Formula  Space group  System  Functional  Remark  Result
zirconium zinc sulfide (Zr<sub>4</sub>Zn<sub>2</sub>S)  C2/m, no. 12  (100) surface, d<sub>slab</sub> = 4.4 Å  DFT-HSE06  -  work function 3.48 eV
SrMgPd<sub>2</sub>Ga intermetallic  I-4m2, no. 119  Zn on the Ga site (Zn<sub>Ga</sub>), 1 of 5 replaced  DFT-r2SCAN  -  substitution energy 0.39 eV
Y<sub>2</sub>RuPt<sub>3</sub>Ga<sub>4</sub> intermetallic  P-4m2, no. 115  -  EV93  -  density of states N(E) averaged over approximately E<sub>F</sub> ± 0.4 eV 0.512 states/eV per atom
calcium platinum silicide (CaPtSi)  Pnma, no. 62  -  DFT-r2SCAN  -  enthalpy of formation -1.01 eV per atom
AsNbO<sub>4</sub>  P2<sub>1</sub>, no. 4  neutral vacant O site (Va<sub>O</sub>) (site 2 of 4), 24-atom supercell  DFT-r2SCAN  doubtful  calculated largest spacing between adjacent energy levels near the Fermi level 1.800 eV
Ta<sub>3</sub>WS<sub>7</sub>Se  Cm, no. 8  Br on the S site (Br<sub>S</sub>) (site 2 of 7), 1 of 21 replaced  DFT-r2SCAN  doubtful: it includes the strain energy of another functional's geometry  substitution energy -0.15 eV
Sn<sub>2</sub>Si<sub>2</sub>CGe<sub>3</sub>  Cmm2, no. 35  -  DFT-HSE06  -  calculated gap between the highest occupied and lowest unoccupied levels 0.178 eV
PtPd2Ni5Ge8  Pm  Li substituting for Pd (next to 6 Ge, 2 Ni and 2 Pt), 1 in 4  DFT-PBEsol  -  substitution energy 0.59 eV
ordered W<sub>1.5</sub>Mo<sub>1.5</sub>Al  Pmm2, no. 25  Hf on the W site (Hf<sub>W</sub>) (site 1 of 2), 1 of 12 replaced  DFT-HSE06  -  density of states N(E) averaged over approximately E<sub>F</sub> ± 0.4 eV 0.309 states/eV per atom
hafnium zirconium tin selenide (HfZrSnSe<sub>6</sub>)  R3, no. 146  two-dimensional crystal, layer number N = 1  r2SCAN+rVV10  -  CBM depth below vacuum 5.70 eV
ordered Zr<sub>0.8</sub>Ti<sub>0.2</sub>C  R-3m, no. 166  neutral interstitial N atom (N<sub>i</sub>), 30-atom simulation cell, with respect to the elemental phases  MACE-MPA-0 (machine-learned potential)  -  energy of formation 1.54 eV
yttrium silver sulfide (YAgS<sub>2</sub>)  P3m1, no. 156  -  DFT-HSE06  -  length of lattice vector a 4.032 Å; unit-cell parameter c 6.675 Å; theoretical density 4.610 g/cc; mean NN distance 2.578 Å; shortest interatomic distance d<sub>min</sub> 2.478 Å
cesium lutetium bromide (CsLu<sub>2</sub>Br<sub>7</sub>)  Cmmm, no. 65  -  LAK  -  effective mass of electrons 0.86 m₀
Hf3ZrN3  R3m  -  HSE12s  doubtful: the average over energy may be far from the value at the Fermi level itself, and can even change the other way  density of states N(E) averaged over approximately E<sub>F</sub> ± 0.2 eV 0.467 states/eV per atom
Nb<sub>5</sub>Mo<sub>3</sub> intermetallic  P4/mmm, no. 123  -  DFT-r2SCAN  -  density of states N(E) averaged over approximately E<sub>F</sub> ± 0.4 eV 0.864 states/eV per atom
Y<sub>6</sub>GaBi<sub>2</sub> intermetallic  P-62m, no. 189  neutral vacant Y site (Va<sub>Y</sub>) (12-fold site), 27-atom supercell  DFT-PBEsol  -  density of states N(E) averaged over approximately E<sub>F</sub> ± 0.4 eV 1.236 states/eV per atom